## beta-silicon nitride, interstitial Pt, charge -1, spin 1/2, about C3h symmetry, nucleus: N with 3 Si at 1.74 to 1.77 Å, 2.55 Å from the atom with the most spin, mean of 3 alike
r2SCAN on HSE06 geometries results
remark: this charge is never the stable one
¹⁴N NQCC: -1.59 MHz
spin density integrated over the atom's Voronoi cell: 0.084 electrons

## wurtzite AlN (P63mc), P on Al's site, charge -3, spin 1/2, about C1 symmetry, nucleus: N with 3 Al at 1.79 to 1.80 Å, 2.65 Å from the atom with the most spin
r2SCAN on HSE06 geometries results
remark: this charge is never the stable one
¹⁴N NQCC: 0.18 MHz
spin density integrated over the atom's Voronoi cell: 0.144 electrons